gas-phase reaction MoCl5 + cyclo[OSiH2OSiH2] → Mo(OSiH2OSiH2Cl)Cl4, second reactant: a molecular model of a siloxane ring of two Si; surface modeled: silica
functional: ωB97X-D3(BJ)
ΔS_rxn at 298 K and 1 bar: -148.7 J/(mol K)
ZPE contribution to the enthalpy of reaction: 3.9 kJ mol⁻¹

gas-phase ligand-exchange reaction TiBr₄ + Zn(C₂H₅)₂ → Ti(C₂H₅)Br₃ + Zn(C₂H₅)Br
functional: ωB97X-D3(BJ)
ΔS_rxn at 298 K and 1 bar: 18.0 J/(mol K)
ZPE contribution to the enthalpy of reaction: -1.0 kJ mol⁻¹

gas-phase reaction Si(CH3)2(N(CH3)2)2 + C6H5OH → Si(CH3)2(OC6H5)(N(CH3)2) + HN(CH3)2, second reactant: a molecular model of a phenolic hydroxyl; surface modeled: an oxidised carbon mask, or a resist
functional: ωB97X-D3(BJ)
ΔS_rxn at 298 K and 1 bar: -4.9 J/(mol K)
ZPE contribution to the enthalpy of reaction: 2.5 kJ mol⁻¹

gas-phase ligand-exchange reaction NbCl₅ + BH₃ → NbHCl₄ + BH₂Cl
functional: ωB97X-D3(BJ)
ΔS_rxn at 298 K and 1 bar: 28.2 J/(mol K)
ZPE contribution to the enthalpy of reaction: 3.7 kJ mol⁻¹